Calculated properties

Task: estimate the scalar-relativistic LDA result for a pair of neutral F and Hf atoms in vacuum (lowest electronic state found, relative to the separated-atom limit) (remark: not checked against measurements).
Answer: interatomic potential at 0.5 Å 934.7 eV, interatomic potential at 0.6 Å 505.8 eV and interatomic potential at 0.7 Å 278.9 eV

Q: What does RPBE ΔSCF on r2SCAN+rVV10 geometries give for a C atom (in C2H5O; bonded to 2 H, O and C) of reacted SiMe3(OEt) (split into C3H9Si (on O) and C2H5O (on Mo)) on Mo(110) surface with a 1/2 ML (2×1) oxygen overlayer in threefold sites (areal coverage of 0.89 per square nanometer) (remark: not checked against measurements; other products may be lower)?
A: The core-level C 1s binding-energy shift (relative to C bonded to 2 H, O and C in gaseous SiMe3(OEt), after adding the adsorbate-free surface's work function) is -0.83 eV.

Q: What does r2SCAN+rVV10 give for the reaction GeH3C4H9(g) → GeH2C4H9* + H* (dissociative adsorption) at two neighbouring rebonded atoms at a step's foot (bare Si and bare Si) on otherwise H-covered Si(001)-2×1 with rebonded SB steps (4.73 nm² cell) (remark: the saddle may be that of another motion)?
A: The TS distance between the Ge and Si atoms that become bonded is 3.49 angstrom, the TS distance between the H and Si atoms that become bonded is 1.71 angstrom, the TS bond length of the Ge–H bond that is cleaved is 1.70 angstrom and the lower bound on the imaginary mode frequency at the first-order saddle point is 31 cm⁻¹.

Q: What does rev-vdW-DF2//r2SCAN+rVV10 give for the reaction HBr(g) → HBr(surface, split or whole) on restructured clean m-HfO2(001) after adsorption of 2.8 HBr molecules per nm² (A = 1.05 nm² per surface cell) (remark: not checked against measurements)?
A: The coverage-averaged reaction energy, 0 → this coverage is -1.88 eV and the mean energy of reaction for raising the coverage from 0.9 per nm² to this value is -1.50 eV.